Simulation summary

[hybrid DFT (HSE06)] 4H-carborundum, (F_i–Be_Si) defect complex, 4H polytype, charge 0, spin 1/2, on the hexagonal site of Si, about Cs symmetry, nucleus: C with 4 Si at 1.88 to 1.89 Å, 2.84 Å from the atom with the most spin: principal ¹³C hyperfine coupling constant of smallest magnitude = 16.9 MHz, ¹³C hyperfine principal value A2 (intermediate in magnitude) = 17.1 MHz, principal ¹³C hyperfine coupling constant of largest magnitude = 34.8 MHz, core-polarization contribution to the ¹³C isotropic hyperfine coupling constant = -6.05 MHz
[hybrid DFT (HSE06)] cubic diamond (carbon), (B_C–Al_C) defect complex, charge +1, spin 1/2, about Cs symmetry, nucleus: C with 4 C at 1.50 to 1.55 Å, 1.5 Å from the atom with the most spin (remark: probably depends on the cell's size): principal ¹³C hyperfine coupling constant of smallest magnitude = -3.70 MHz, ¹³C hyperfine principal value A2 (intermediate in magnitude) = -10.8 MHz, principal ¹³C hyperfine coupling constant of largest magnitude = -11.7 MHz, core-polarization contribution to the ¹³C isotropic hyperfine coupling constant = -1.55 MHz